{"compound": "thermal ALD of Ru on Ru(0001) from RuCp2, then NH3, then H2", "system": "doses: 10 Pa for 2 s then 100 Pa for 10 s then 100 Pa for 10 s, with 5 s purges", "method": "a mean-field microkinetic model on rev-vdW-DF2 (worse than guessing on published processes)", "remark": "this model missed its lab check; the model has no sink for the precursor's carbon, so any that stays limits growth; no growth of Ru, with solid C favoured; that may be false, as this functional puts deposition too far uphill", "net GPC (Ru, 100 °C) [atoms/nm²]": 0.00, "net GPC (Ru, 200 °C) [atoms/nm²]": 0.00, "net GPC (Ru, 300 °C) [atoms/nm²]": 0.00}